Simulation summary

DFT-r2SCAN gives PtNi₃La₄O₁₀ in P1̄ (under biaxial strain of -2% in the (001) plane) a largest spin moment on one atom of 1.625 μB, an energy relative to the unstrained cell of 8.868 meV/atom and a mean in-plane stress, positive in tension of -5.286 GPa.
AM05 gives AlCo₆Mg₅ in Immm (remark: doubtful: the result may owe much to the strain of another method's geometry) a largest spin moment on one atom of 1.213 μB.